Calculated properties

Formula; Symmetry; System; Functional; Remark; Result
amorphous In-Ga-Zn oxide (In:Ga:Zn = 10:1:1); -; "In atom (neighbours O at 2.12, 2.13, 2.19, 2.28 and 2.35 Å; H at 1.90 Å; nearest metal In at 3.30 Å; 1.9 Å from the defect) at an O vacancy with one H 2.1 Å away (charge -1; as H on metal; the missing O was bonded to 3 In and 1 Zn; the metals nearest to the vacant site are In at 1.6 Å, In at 1.8 Å, Zn at 2.4 Å, In at 2.8 Å and In at 3.5 Å)"; r²SCAN; "not checked against measurements; a learned potential made the glass; it may ionize in a larger cell; metals trap two of the electrons, and in HSE06 such forms are almost never as stable as charge +1; without the cell's charged background, about 0.2 eV higher per unit of positive charge; with the core hole its sign may differ"; "initial-state In 1s core-level binding energy shift relative to the In average in the defect-free film -0.17 eV; In 1s binding energy shift in the initial-state approximation, relative to the same atom without the defect -0.09 eV"
protolysis WO2Cl2 + CH3C(O)OH → WO2(CH3C(O)O)Cl + HCl (gas phase); -; -; CCSD(T)//ωB97X-D3(BJ); "the same calculation in ωB97M-V missed its lab check on activation energies; a lower saddle may exist; its basis overbinds saddles with such heavy atoms, so the barrier is probably too low"; activation enthalpy at 298 K relative to the separated reactants on the singlet surface 19.5 kJ mol⁻¹
reaction Mo2N(s) + MoO2Br2(g) → MoBr2(s) + MoO2(s) + MoN(s); -; -; optB88-vdW//rev-vdW-DF2; this method missed its lab check, putting depositions too far uphill; "electronic energy of reaction -2.80 eV; Gibbs free energy of reaction at 200 °C and 1 bar partial pressure of each gas -1.54 eV; Gibbs free energy of reaction at 300 °C and 1 bar partial pressure of each gas -1.29 eV; Gibbs free energy of reaction at 400 °C and 1 bar partial pressure of each gas -1.05 eV"
amorphous In-Ga-Zn oxide (In:Ga:Zn = 1:2:1); -; "O atom (bonded to 1 In, 1 Ga and 1 Zn; 2.90 Å from the defect) at an O vacancy with one H 3.9 Å away (charge -1; as H on metal; the missing O was bonded to 2 Ga and 1 Zn; the metals nearest to the vacant site are Ga at 1.3 Å, Ga at 2.1 Å, In at 2.1 Å, Ga at 3.3 Å and Ga at 3.4 Å)"; LAK on r2SCAN geometries; "such values missed their lab check; a learned potential made the glass; metals trap two of the electrons, and in HSE06 such forms are almost never as stable as charge +1"; ¹⁷O NMR quadrupolar coupling parameter C_Q 5.20 MHz
anatase TiO2; I41/amd, #141; N(O)–Y(Ti) complex, charge +1, spin 1/2, about Cs symmetry, nucleus: O with 1 N at 1.34 Å and 3 Ti at 2.03 to 2.66 Å, 1.34 Å from the atom with the most spin; HSE; -; "oxygen-17 hyperfine interaction tensor eigenvalue closest to zero 16.8 MHz; intermediate-magnitude principal value of the ¹⁷O hyperfine tensor 22.3 MHz; largest-magnitude principal value of the ¹⁷O hyperfine tensor -138 MHz; core contribution to the ¹⁷O Fermi contact term 44.0 MHz"
hexagonal GeO2; -; Sc(Ge) defect; r²SCAN; the spin is unsure; "unpaired electron number in the q = +3 state 2; unpaired electron number in the q = 0 state 1; unpaired electron number in the q = -1 state 0.0; Sc site-projected magnetic moment inside the PAW augmentation sphere, defect charge +3 0.02 μB"
amorphous Ga-Zn oxide (Ga:Zn = 2:1); -; O atom (neighbours Ga at 1.83 Å (which has 4 O), Ga at 1.85 Å (4 O), Zn at 1.97 Å (4 O)), defect-free, quenched sample 5, 1 eV broadening, energy scale calibrated to ZnO's measured peak; r2SCAN with half a core hole; "such values missed their lab check; a learned potential made the glass"; "O K-edge onset energy (σ = 0.25 Mb) 533.07 eV; absorption-weighted mean photon energy ⟨E⟩ at the O K edge from 528 to 548 eV 539.20 eV; energy of the absorption maximum in the single-peaked O K-edge spectrum 538.0 eV"
cleavage of Al(CH3)2Cl* into Al(CH3)2* + Cl* on an Al3Ti(110) slab terminated by Al and pre-covered by 3.6 N(CH3)2 per nm²; -; surface cell area 1.4 nm²; harmonic transition-state theory on RPBE//rev-vdW-DF2; "the layer rearranges into a higher form than its reference, and a lower one may exist; any barrier to entering the layer is left out; may be too fast, as any rise to the separated fragments isn't counted"; log10 of the reactive sticking probability at 300 °C, assuming no blocking by the layer -17.2
amorphous multicomponent oxide with In, Ga and Zn cations in a mole ratio of 1:4:1; -; "H atom (neighbours Ga at 1.56 Å (which has 3 O); nearest O at 2.37 and 2.48 Å) at an O vacancy holding two H (charge 0; as two H on metals; the missing O was bonded to 2 Ga and 1 Zn; nearest metals Ga at 1.8 Å, Ga at 2.4 Å, Zn at 2.6 Å, Ga at 3.0 Å and Ga at 3.6 Å)"; HSE06 on r2SCAN geometries; "such values missed their lab check, which had only other elements; a learned potential made the glass; includes a lasting rearrangement of the glass"; "quadrupolar coupling C_Q(²H) 0.074 MHz; EFG asymmetry parameter η 0.14"
MgO; -; N(O)–Sc(Mg) complex, ground-state configuration in each charge state; DD-r2SCAN; "the pair may not be bound; not checked against measurements"; "trap level Et − Ev (2+/1+) 1.39 eV; ∂(ε(+2/+1) − E_VBM)/∂P -21 meV/GPa; pressure coefficient of EC − ε(+2/+1) 85 meV/GPa"
Si(OSiH3)F2-OSiH3 + H3O⁺ (aq), TS3 of acid hydrolysis of Si-O, SiO2 cluster model; -; "1 further explicit water, etchant at 1 mol/L, associative path; at this point: H transfer"; ωB97M-V/SMD//B3LYP-D4; -; "Wiberg index of the scissile Si–O bond to the leaving group 0.75; q_IAO(central Si) 2.02 e; IAO charge q(O) of the leaving atom -1.02 e"
elementary step SiHF2* + * → SiHF* + F* on Ir(100); -; -; RPBE//rev-vdW-DF2; not checked against measurements; reaction energy for separately adsorbed reactants and products 0.80 eV
elementary step CHNH2* → NH2* + CH* on Ti5Si3(0001) with mixed Si/Ti termination; -; -; harmonic transition-state theory on r2SCAN+rVV10//rev-vdW-DF2; "the same calculation in rev-vdW-DF2 missed its lab check on barriers; run without spin, with rev-vdW-DF2's change with spin added; the program warned about an electronic state"; "log10(kf/s⁻¹) at 200 °C 6.7; log10(kf/s⁻¹) at 300 °C 8.0; log10(kf/s⁻¹) at 400 °C 8.9; log10 of the reverse rate constant in s⁻¹ at 300 °C, per site at unit coverages -4.1"
gas-phase formation of SiI2(OH)2 and H2 from SiHI2OH and H2O by protonolysis; -; -; r2SCAN-D4//ωB97X-D3(BJ); the same calculation in ωB97M-V missed its lab check on activation energies; activation enthalpy at 298 K relative to the separated reactants on the singlet surface 113.4 kJ mol⁻¹
non-crystalline In-Ga oxide of metal composition In:Ga = 1:1; -; "O atom (bonded to 1 In and 2 Ga; 3.33 Å from the defect) at an O vacancy (charge 0; the missing O was bonded to 2 In and 1 Ga; nearest metals Ga at 1.6 Å, In at 2.0 Å, In at 2.3 Å, In at 3.6 Å and In at 3.7 Å)"; HSE06 on r2SCAN geometries; "such values missed their lab check; a learned potential made the glass"; ¹⁷O NMR quadrupolar coupling parameter C_Q 6.18 MHz
cubic Sc2O3; Ia-3; F on O's site next to N on O's site, charge -1, C1 symmetry; RPBE at r2SCAN's lattice; -; "mean separation of the defect's nitrogen atom from 3 neighbouring scandium atoms 2.059 Å; mean separation of the defect's fluorine atom from 2 neighbouring scandium atoms 2.158 Å"